Calculated properties

With r2SCAN, we obtain for interstitial O near the interface of amorphous HfO2 on amorphous InGa3Zn2O8 (0.1 Å into the amorphous HfO2 from interface 2, bonded to 1 In + 2 O at charge +2, bonded to 2 Ga + 1 In + 1 Zn at charge -2) (remark: one site in one model; the glass itself may hold the carrier; the defect moves or rebonds away from this site; its depth differs with its charge; the same calculation in HSE06 missed its lab check) a Fermi level above the amorphous InGa3Zn2O8 VBM at which charge states +1 and 0 have equal formation energy of 0.11 eV.

Calculations on copper on the gallium site near the interface of a-Al2O3 on a-InGa3Zn2O8 (within a-InGa3Zn2O8, 0.4 Å beyond interface 1, first shell of 4 O) with HSE06 (remark: one site in one model; a metastable level; the glass itself may hold the carrier; includes a wider rearrangement of the stack) yield a Fermi level above the amorphous InGa3Zn2O8 VBM at which charge states +1 and 0 have equal formation energy of 0.78 eV, an E_C − E_t (+1/0, a-InGa3Zn2O8) of 2.08 eV, a Fermi level above the amorphous Al2O3 VBM at which charge states +1 and 0 have equal formation energy of 0.52 eV and an E_C − E_t (+1/0, a-Al2O3) of 4.91 eV.